Calculated properties

SiO2 on Si(001) under 1.5% biaxial tension, Si atom (bonded to 3 Si at 2.36 to 2.40 Å; 2.1 Å from the defect's centre; 3.4 Å into the Si from the interface) at a Si vacancy (charge 0; 2.1 Å into the Si from the interface) in a stack by PBEsol ΔSCF on HSE06 geometries (remark: atoms' shifts narrowly missed their lab check; one small model of the interface; atoms move off their sites; the frozen core made Si's shifts 12% too large in test molecules) => Si 2p BE shift vs. the same atom without the defect -0.38 eV, initial-state contribution to the Si 2p core-level shift relative to the same atom without the defect -0.29 eV, screening part of the defect-induced Si 2p core-level shift (same atom, with vs. without the defect) -0.09 eV